AuRb3KBr2Cl (space group Pm) by GGA-PBEsol → G<sub>VRH</sub> 6.92 GPa, isotropic Young's modulus in the Voigt–Reuss–Hill (VRH) scheme 17.82 GPa, highest Γ-point phonon frequency of the simulation cell 118.0 cm⁻¹, E<sub>mix</sub> (ref. Rb<sub>4</sub>AuBr<sub>2</sub>Cl and K<sub>4</sub>AuBr<sub>2</sub>Cl, both P2/m) 3.518 meV/atom, Poisson's ratio (Hill) 0.287, longitudinal wave velocity of the polycrystalline aggregate 2.480 km s⁻¹